| Compound | Space group | Method | Remark | Energy of mixing ΔE_mix (reference states: Ti2PtSi2 and Ti2PtGe2, both in space group P4/mbm) [meV atom⁻¹] |
|---|---|---|---|---|
| Ti2PtSiGe | Pmc21 | BLYP | doubtful: it includes the strain energy of another functional's geometry | -0.936 |